First-principles data

| Formula | Symmetry | Case | Functional | Remark | Result |
|---|---|---|---|---|---|
| PbAgKF6 | P312, #149 | - | HSE06 | - | ΔE_f -2.1 eV atom⁻¹ |
| AgHI2 | I4/mcm, #140 | - | GGA-PBEsol | - | frequency of the lowest Γ-point optical mode (negative values denote imaginary frequencies) -59.73 1/cm |
| SnCd2Cs2Te4 | C2/m, #12 | under uniaxial strain of -2% in the [100] direction | GGA-PBEsol | without LO-TO splitting | highest-frequency Γ mode without LO–TO splitting 160 1/cm |
| W2Co | Fmmm | - | r²SCAN | without LO-TO splitting | highest-frequency Γ mode without LO–TO splitting 242 1/cm |
| LuLiC2O6 | R-3, #148 | under uniaxial strain of +0.8% in the [0001] direction | rMS-RPBEl | - | average volume per atom 11 Å³/atom |
| Au2RbCsF8 | Imm2, #44 | - | GGA-PBEsol | - | average high-frequency dielectric constant 2.557; direction-averaged n(0) 1.599 |
| Sn2PbSe3 | P-3m1, #164 | - | r²SCAN | - | K_0 52 GPa |
| Pb2SnSe3 | P-3m1, #164 | - | GGA-PBEsol | without LO-TO splitting | highest-frequency Γ mode without LO–TO splitting 154 1/cm |
| GeSbTe3 | P21/m, #11 | - | r2SCAN+rVV10 | - | frequency of the lowest Γ-point optical mode (negative values denote imaginary frequencies) 39.13 1/cm |
| HfTlLiF6 | P312, #149 | - | GGA-PBEsol | - | K_0 27 GPa |
| FrK4Br5 | Immm | - | r2SCAN+D3(BJ) | - | frequency of the lowest Γ-point optical mode (negative values denote imaginary frequencies) 20.76 1/cm; average high-frequency dielectric constant 2.502; direction-averaged n(0) 1.582 |
| AlGaP2 | R3m, #160 | - | PBEsol+D3(BJ) | - | energy relative to the P-4m2 phase -0.92 meV/atom |